With HSE06, we obtain for Sr substituting for Ba (10-fold site) in Ba3V2O8 (R-3m) (16.7% Sr) a calculated widest gap near the Fermi level of 5.475 eV and a calculated gap between filled and empty levels of 5.475 eV. As measured, undoped Ba3V2O8 (rhombohedral, R-3m) has an optical gap of 4.0 eV (fundamental absorption boundary, optical absorption).
Calculations on a neutral Cu interstitial in CsAgSnCl6 (P312) (27-atom cell) with revM11 (remark: doubtful) yield a calculated widest gap near the Fermi level of 6.094 eV.
Calculations on a neutral Li interstitial in In6AlP6As (R3m) (42-atom cell) with HSE06 yield a calculated widest gap near the Fermi level of 1.093 eV and a calculated gap between filled and empty levels of 0.000 eV.
Calculations on Ca substituting for Bi in rhombohedral Bi2Se3 (R-3m) (1 in 14) with rev-vdW-DF2 yield a calculated widest gap near the Fermi level of 0.579 eV and a calculated gap between filled and empty levels of 0.000 eV. When undoped Bi2Se3 (tetradymite, R-3m) is measured, the band gap is 0.27 eV (298 K).
Calculations on a S-for-N substitution (SN) (site 2 of 2) in orthorhombic Ga5N2P2As (#44) (1/10 substitution) with PBEsol yield a calculated widest gap near the Fermi level of 0.395 eV and a calculated gap between filled and empty levels of 0.000 eV.
Calculations on N substituting for P in MgGeP2 (I-42d) (1 in 16) with PBEsol yield a calculated widest gap near the Fermi level of 1.097 eV and a calculated gap between filled and empty levels of 1.097 eV. Experimentally, undoped MgGeP2 (sphalerite, F-43m) has a band gap of 2.0 eV.
With HISS, we obtain for orthorhombic ordered In0.5Ga0.5As (#25) a calculated widest gap near the Fermi level of 1.111 eV and a calculated gap between filled and empty levels of 1.111 eV. Experimentally, In0.5Ga0.5As (alloy, F-43m) has a band gap of 0.72 eV (polycrystal, 300 K, direct, n = 5e16 to 2.5e18 cm-3, photoconductivity).
Calculations on a Cd-for-Sc substitution (CdSc) in orthorhombic YScO3 (yttrium scandate) (#62) (1/8 substitution) with PBEsol yield a calculated widest gap near the Fermi level of 4.052 eV and a calculated gap between filled and empty levels of 0.000 eV. Measurements on YScO3 (amorphous) find a band gap of 6.0 eV (film).